diffusion of the pair of substitutional Mn and a vacancy on Ni sites along the Σ5 (310)[001] symmetric tilt grain boundary in CsCl-type NiAl; r²SCAN (remark: not checked against measurements; a lower path may exist); migration activation energy E_a,m parallel to [001]: 1.91 eV; migration activation energy E_a,m parallel to [1-30]: 4.04 eV; lowest activation energy for migration along the boundary minus that in the bulk: -0.93 eV; migration barrier in the easiest direction minus the bulk's, plus the segregation energy: -2.09 eV
diffusion of the pair of substitutional Ti and a vacancy on Al sites in bulk Al3Sc; PBEsol (remark: the same calculation in r2SCAN missed its lab check; not relaxed in its magnetic state); migration energy: 1.09 eV
ruthenium monosilicide (RuSi) (Pm-3m, #221), interstitial Au diffusion; optB86b-vdW on r2SCAN geometries (remark: not checked against measurements; sensitive to the numerical settings); migration barrier in all three dimensions: 1.10 eV; formation energy of the highest transition state for Au migration, referenced to bulk Au: 9.00 eV
ScAl (Pm-3m, #221), vacancy-mediated Co diffusion, replacing scandium, with a scandium-site vacancy as its partner; RPBE on r2SCAN geometries (remark: not checked against measurements; the whole cell distorts, so it may depend on the cell's size; activation energies built on it missed their lab check); migration barrier in all three dimensions: 1.30 eV; highest transition-state energy among the impurity hops, referenced to the ground-state impurity–vacancy complex: 1.30 eV
diffusion of the interstitial O along the coincidence interface of Si-terminated NiSi2(111) with Si-terminated 3C-SiC(111), near-coincidence 9:13 cell, rotated through 13.9°, SiC layer under 2.9% and 2.9% in-plane strain; r²SCAN (remark: this method missed its lab check; an idealized interface); migration activation energy E_a,m parallel to [-101]: 1.98 eV; migration activation energy E_a,m parallel to [1-21]: 1.98 eV; lowest activation energy for migration along the boundary minus that in the bulk: 1.02 eV; migration barrier in the easiest direction minus the bulk's, plus the segregation energy: -1.28 eV
titanium disilicide (TiSi2) (Cmcm, #63), vacancy-mediated Ir diffusion, on the Ti site, paired with a V_Ti, axes a < c < b; optB86b-vdW on r2SCAN geometries (remark: not checked against measurements; activation energies built on it missed their lab check); energy barrier for migration parallel to [100]: 3.91 eV; upper bound on the migration barrier within the (010) plane: 4.44 eV; upper bound on the barrier to 3D long-range migration, E_m: 5.98 eV; highest transition-state energy among the impurity hops, referenced to the ground-state impurity–vacancy complex: 3.91 eV
molybdenum monocarbide (MoC) (P-6m2, #187), vacancy-mediated Cd diffusion, replacing molybdenum, with a molybdenum-site vacancy as its partner; PBEsol on r2SCAN geometries (remark: not checked against measurements; activation energies built on it missed their lab check); migration barrier within the (001) plane: 3.78 eV; upper bound on the barrier to 3D long-range migration, E_m: 3.95 eV; highest transition-state energy among the impurity hops, referenced to the ground-state impurity–vacancy complex: 2.20 eV
NbC (Fm-3m), In migration by the vacancy mechanism, on C's site, paired with a vacancy of C; optB86b-vdW on r2SCAN geometries (remark: not checked against measurements; activation energies built on it missed their lab check); migration barrier in all three dimensions: 2.81 eV; highest transition-state energy among the impurity hops, referenced to the ground-state impurity–vacancy complex: 2.48 eV
gold (Au) (Fm-3m, #225), vacancy-mediated Na diffusion, replacing gold, with a gold-site vacancy as its partner; RPBE on r2SCAN geometries (remark: not checked against measurements); migration barrier in all three dimensions: 0.43 eV; highest transition-state energy among the impurity hops, referenced to the ground-state impurity–vacancy complex: 0.23 eV; impurity–vacancy binding energy (positive if attractive): 0.01 eV
iridium(IV) oxide (IrO2) (P4_2/mnm, #136), vacancy-mediated K diffusion, replacing iridium, with an iridium-site vacancy as its partner; PBEsol on r2SCAN geometries (remark: not checked against measurements; a structure wasn't relaxed in its final electronic state; an upper bound; activation energies built on it missed their lab check); migration barrier in all three dimensions: 4.68 eV; highest transition-state energy among the impurity hops, referenced to the ground-state impurity–vacancy complex: 1.77 eV
Hf (P63/mmc), K migration by the vacancy mechanism, on Hf's site, paired with a vacancy of Hf; r²SCAN (remark: not checked against measurements); migration barrier in all three dimensions: 1.37 eV; highest transition-state energy among the impurity hops, referenced to the ground-state impurity–vacancy complex: 1.37 eV; impurity–vacancy binding energy (positive if attractive): 0.73 eV
Ni2Al3 (P-3m1, #164), vacancy-mediated Mo diffusion, replacing nickel, with a nickel-site vacancy as its partner; RPBE on r2SCAN geometries (remark: not checked against measurements; an upper bound; activation energies built on it missed their lab check); migration barrier within the (001) plane: 2.25 eV; upper bound on the barrier to 3D long-range migration, E_m: 2.90 eV; highest transition-state energy among the impurity hops, referenced to the ground-state impurity–vacancy complex: 1.94 eV
Ag (Fm-3m), Ti migration by the vacancy mechanism, on Ag's site, paired with a vacancy of Ag; optB86b-vdW on r2SCAN geometries (remark: not checked against measurements); migration barrier in all three dimensions: 0.89 eV; highest transition-state energy among the impurity hops, referenced to the ground-state impurity–vacancy complex: 0.89 eV; impurity–vacancy binding energy (positive if attractive): 0.00 eV
Ta4N5 (I4/m, #87), interstitial Sb diffusion; PBEsol on r2SCAN geometries (remark: not checked against measurements; a lower, disordered structure isn't counted; a lower resting form isn't counted; a lower path may be missing); energy barrier for migration parallel to [001]: 4.39 eV; upper bound on the barrier to 3D long-range migration, E_m: 4.90 eV; formation energy of the highest transition state for Sb migration, referenced to bulk Sb: 10.99 eV; E_m for the direct interstitial mechanism, solute never residing on a host site: 4.21 eV
diffusion of the interstitial H along the coincidence interface of Si-terminated CoSi2(111) with Si-terminated 3C-SiC(111), near-coincidence 9:13 cell, rotated through 13.9°, SiC layer under 1.5% and 1.5% in-plane strain; RPBE (remark: the same calculation in r2SCAN missed its lab check; an idealized interface); migration activation energy E_a,m parallel to [-101]: 1.16 eV; migration activation energy E_a,m parallel to [1-21]: 1.16 eV; lowest activation energy for migration along the boundary minus that in the bulk: 0.95 eV; migration barrier in the easiest direction minus the bulk's, plus the segregation energy: -0.10 eV
diffusion of the pair of substitutional Cu and a vacancy on Si sites along the (011) twin boundary in MnP-type NiSi; r²SCAN (remark: not checked against measurements; a path might leave an antisite behind); migration activation energy E_a,m parallel to [100]: 1.36 eV; lowest activation energy for migration along the boundary minus that in the bulk: 0.24 eV; migration barrier in the easiest direction minus the bulk's, plus the segregation energy: -0.07 eV
Os (P63/mmc), Mg migration by the vacancy mechanism, on Os's site, paired with a vacancy of Os; RPBE on r2SCAN geometries (remark: not checked against measurements); migration barrier within the (001) plane: 2.97 eV; upper bound on the barrier to 3D long-range migration, E_m: 3.08 eV; highest transition-state energy among the impurity hops, referenced to the ground-state impurity–vacancy complex: 0.98 eV; impurity–vacancy binding energy (positive if attractive): 0.37 eV